Calculated properties

Calculations on the gas-phase reaction Zn(vinyl)Cl → ZnCl + vinyl with ωB97M-V//PBE0-D3(BJ) (remark: not checked against measurements) yield a bond dissociation energy at 298 K (as an enthalpy) of 341.5 kJ mol⁻¹, a Gibbs free energy of reaction at 298 K and 1 bar of 294 kJ mol⁻¹, a Gibbs free energy of reaction at 500 K and 1 bar of 261 kJ mol⁻¹ and a Gibbs free energy of reaction at 700 K and 1 bar of 229 kJ mol⁻¹.
With PBE0-D3(BJ), we obtain for the gas-phase reaction CoCp(CO)(PF3) → CoCp(PF3) + CO (remark: this method missed its lab check) a bond dissociation energy at 298 K (as an enthalpy) of 142.8 kJ mol⁻¹ and a ΔS(298 K, 1 bar) for the reaction of 172 J/(mol K).
With ωB97M-V//PBE0-D3(BJ), we obtain for the gas-phase reaction SiMe3(iPr) → SiMe3 + iPr a bond dissociation energy at 298 K (as an enthalpy) of 361.2 kJ mol⁻¹, a Gibbs free energy of reaction at 298 K and 1 bar of 304 kJ mol⁻¹, a Gibbs free energy of reaction at 500 K and 1 bar of 264 kJ mol⁻¹ and a Gibbs free energy of reaction at 700 K and 1 bar of 226 kJ mol⁻¹.
With PBE0-D3(BJ), we obtain for the gas-phase reaction V(CF3)4 → V(CF3)3 + CF3 (remark: the functionals disagree widely; a species has a lower, rearranged form) a bond dissociation energy at 298 K (as an enthalpy) of 188.0 kJ mol⁻¹ and a ΔS(298 K, 1 bar) for the reaction of 236 J/(mol K).
With PBE0-D3(BJ), we obtain for the gas-phase reaction Co(acac)(cod) → Co(cod) + acac (acac: acetylacetonato, cod: 1,5-cyclooctadiene) (remark: not checked against measurements; a ground state's spin is unsure) a bond dissociation energy at 298 K (as an enthalpy) of 412.3 kJ mol⁻¹ and a ΔS(298 K, 1 bar) for the reaction of 187 J/(mol K).
With ωB97M-V//PBE0-D3(BJ), we obtain for the gas-phase reaction SiF3(NSi2H6) → SiF3 + NSi2H6 (NSi2H6: disilylamido) (remark: not checked against measurements) a bond dissociation energy at 298 K (as an enthalpy) of 524.0 kJ mol⁻¹, a Gibbs free energy of reaction at 298 K and 1 bar of 466 kJ mol⁻¹, a Gibbs free energy of reaction at 500 K and 1 bar of 427 kJ mol⁻¹ and a Gibbs free energy of reaction at 700 K and 1 bar of 389 kJ mol⁻¹.
With PBE0-D3(BJ), we obtain for the gas-phase reaction Mg(thd)2 → Mg(thd) + thd (thd: 2,2,6,6-tetramethyl-3,5-heptanedionato) (remark: not checked against measurements) a bond dissociation energy at 298 K (as an enthalpy) of 519.1 kJ mol⁻¹ and a ΔS(298 K, 1 bar) for the reaction of 236 J/(mol K).
With CCSD(T)//PBE0-D3(BJ), we obtain for the gas-phase reaction BCl2(OSiH3) → BCl(OSiH3) + Cl (remark: not checked against measurements) a bond dissociation energy at 298 K (as an enthalpy) of 494.8 kJ mol⁻¹.
Calculations on the gas-phase reaction HfCl3(NHiPr) → HfCl3 + NHiPr with ωB97M(2)//PBE0-D3(BJ) (remark: not checked against measurements) yield a bond dissociation energy at 298 K (as an enthalpy) of 436.9 kJ mol⁻¹.
Calculations on the gas-phase reaction Hf(vinyl)(OMe)3 → Hf(OMe)3 + vinyl with ωB97M(2)//PBE0-D3(BJ) (remark: not checked against measurements) yield a bond dissociation energy at 298 K (as an enthalpy) of 358.9 kJ mol⁻¹.
Calculations on the gas-phase reaction TeClI → TeCl + I with ωB97M-V//PBE0-D3(BJ) (remark: spin-orbit coupling is treated only roughly) yield a bond dissociation energy at 298 K (as an enthalpy) of 140.3 kJ mol⁻¹, a Gibbs free energy of reaction at 298 K and 1 bar of 109 kJ mol⁻¹, a Gibbs free energy of reaction at 500 K and 1 bar of 87 kJ mol⁻¹ and a Gibbs free energy of reaction at 700 K and 1 bar of 65 kJ mol⁻¹.
Calculations on the gas-phase reaction Te(OH) → Te + OH with ωB97M-V//PBE0-D3(BJ) (remark: not checked against measurements; spin-orbit coupling is treated only roughly) yield a bond dissociation energy at 298 K (as an enthalpy) of 249.3 kJ mol⁻¹, a Gibbs free energy of reaction at 298 K and 1 bar of 218 kJ mol⁻¹, a Gibbs free energy of reaction at 500 K and 1 bar of 196 kJ mol⁻¹ and a Gibbs free energy of reaction at 700 K and 1 bar of 173 kJ mol⁻¹.